{"compound": "CuZn2InSe4", "space_group": "I-42m", "system": "(001) surface, ending in half a plane of Zn over 2 Se, from the bulk band edges", "method": "r2SCAN meta-GGA", "IP [eV]": 5.0}
{"compound": "AuRuF6 (11-20)", "space_group": "No. 148", "system": "outermost layer F, subsurface F", "method": "r2SCAN meta-GGA", "local magnetic moment of the topmost Ru atoms [Bohr magnetons]": 1.50}